First-principles data

- rhombohedral TaTiNbW₄Cr in R3̄m, R3̄m-type order, 0% pairs of dissimilar atoms: r²SCAN+rVV10 calculated band gap 0.0 eV